LDA run on BaSr4InAl5 (P-6m2), Ga substituting for Al (3-fold site), 1 in 20 (remark: doubtful: it includes the strain energy of another functional's geometry) finished: substitution energy = -0.53 eV
HSE06 run on Ti-Ni compound Ti3Ni4 (R-3, rhombohedral), Hf dopant on a Ti site (HfTi), 1 in 12 (remark: doubtful: it includes the strain energy of another functional's geometry) finished: substitution energy = -0.17 eV
HSE06 run on zirconium titanium tantalum silicide ZrTiTa2Si8 (C2, monoclinic), vanadium dopant on a Ta site, 1 in 6 finished: substitution energy = 0.15 eV
r2SCAN run on Ag-Zn-Sn compound Ag2Zn2Sn (P4/mbm, tetragonal), Au dopant on a Zn site (AuZn), 1 in 12 (remark: doubtful) finished: substitution energy = -0.60 eV
MACE-MPA-0 (machine-learned potential) run on tantalum disulfide (R-3m, rhombohedral), Ag dopant on a Ta site (AgTa), 1 in 8 (remark: doubtful: it includes the strain energy of another functional's geometry) finished: substitution energy = 3.92 eV
PET-OMat-S (machine-learned potential) run on L12 TaIr3 (Pm-3m), Mn substituting for Ta, 1 in 8 finished: substitution energy = 2.20 eV
PBEsol run on TaWN (P31m), S substituting for N (site 2 of 2), 1 in 9 finished: substitution energy = 3.20 eV
PBEsol run on iron distannide (Fmmm, orthorhombic), As dopant on a Fe site (AsFe), 1 in 12 finished: substitution energy = 1.84 eV
r2SCAN-L run on Ba2Al4Si3Ge (C222, orthorhombic), Sb dopant on a Si site (SbSi) (5-fold site), 1 in 9 (remark: doubtful: it includes the strain energy of another functional's geometry) finished: substitution energy = -0.11 eV
HSE06 run on In2GaBAs4 (Pm, monoclinic), Te dopant on an As site (TeAs) (site 7 of 8), 1 in 16 (remark: doubtful) finished: substitution energy = 0.74 eV
PET-OMat-S (machine-learned potential) run on magnesium cadmium zinc sulfide Mg2Cd3ZnS6 (P3m1, trigonal), In dopant on a Cd site (InCd) (site 1 of 3), 1 in 12 finished: substitution energy = 0.60 eV
LDA run on CoAsS (Pmn21), O substituting for S, 1 in 8 (remark: doubtful: it includes the strain energy of another functional's geometry) finished: substitution energy = 0.10 eV
HSE06 run on ytterbium indium germanide Yb2InGe2 (P4/mbm, tetragonal), Al dopant on an In site (AlIn), 1 in 6 (remark: doubtful: it includes the strain energy of another functional's geometry) finished: substitution energy = 0.18 eV
r2SCAN run on RbK2TeH (P4/mmm, tetragonal), Se dopant on a Te site (SeTe), 1 in 8 finished: substitution energy = 0.08 eV
MACE-MPA-0 (machine-learned potential) run on tantalum gallium silicide Ta5GaSi2 (Fmmm, orthorhombic), Zn dopant on a Ga site (ZnGa), 1 in 4 finished: substitution energy = 0.78 eV
r2SCAN run on Ag-Cu compound Ag5Cu2 (R-3m, rhombohedral), In dopant on an Ag site (InAg) (site 1 of 3), 1 in 20 (remark: doubtful) finished: substitution energy = -0.24 eV
SevenNet-l3i5 (machine-learned potential) run on La3Pt2CuIn3 (P31m), Sr substituting for La, 1 in 9 finished: substitution energy = 0.63 eV
PBEsol run on GeCu2O4 (Fddd, orthorhombic), Pd dopant on a Cu site (PdCu), 1 in 8 finished: substitution energy = 0.64 eV